silver copper selenide Ag2Cu3Se4 [P-43m, no. 215], -1.6% biaxial strain parallel to (001); LDA; cell volume per atom: 21 Å3/atom